Simulation summary

GeSbTe$_3$ [#148], free-standing 2D crystal, 1 layer thick / optB86b-vdW / calculated E$_g$ (direct): 1.225 eV
arsenic(III) selenide [#164] / GW (G₀W₀@r²SCAN) / calculated E$_g$ (direct): 0.971 eV; vs lab value: As2Se3 (phase not stated): smallest direct gap = 2.2 eV (single crystal, optical absorption and photoconduction)
Sc5IrPt4 [P4/mmm], (101) surface, 12.8 Å film / DFT-HSE06 / calculated VBM–CBM gap: 0.0 eV
MgIn$_3$Sn$_2$, (010)-oriented film, ~14 Å thick, indexed on the ordered crystal's axes, outermost Sn replaced by Sb / DFT (LDA) (remark: doubtful) / density of electronic states g(E) within roughly 0.2 eV on either side of the Fermi level: 0.392 states/eV per atom
zinc silicon nitride [#122], substitutional In on the Zn site (InZn), site fraction 1/8 / DFT-HSE06 (remark: doubtful: it includes the strain energy of another functional's geometry) / substitution energy E$_{sub}$: 3.4 eV
B$_3$N$_2$As(100) slab [#119], thickness t = 7.1 Å / DFT-r2SCAN / average nearest-neighbour interatomic distance: 1.623 Å / film thickness measured between the outermost atomic centers: 6.638 Å / minimum distance between any two atoms: 1.488 Å
Ga$_2$TeSe$_4$ [#87] / DFT-PBEsol / compression modulus: 23 GPa
Ruddlesden-Popper Ba2ZrO4 [I4/mmm], Ce substituting for Ba, 1 in 10 / vdW-DF2 (remark: doubtful: the moment doesn't fit the electron count, so bands are partly filled on this k-mesh) / total magnetization of the cell: 1.139 μB / maximum site-projected spin moment: 1.003 μB